{"compound": "Mo1 S4 W1", "space_group": "#187", "system": "temperature: 300", "method": "Boltzmann equation in r²SCAN+rVV10", "direction-averaged lattice thermal conductivity κ_L at 300 K from dispersion-corrected r2SCAN [W/m-K]": 96.0, "κ_lat along the lowest-conductivity axis (T = 300 K, BTE, r²SCAN) [W/m-K]": 1.61, "κ_L,max/κ_L,min at 300 K (r2SCAN, BTE)": 88.88, "r2SCAN BTE mode-averaged phonon linewidth normalized by frequency at 300 K [%]": 0.16, "off-diagonal share of the lattice thermal conductivity at 300 K from r2SCAN Boltzmann transport [%]": 0.04}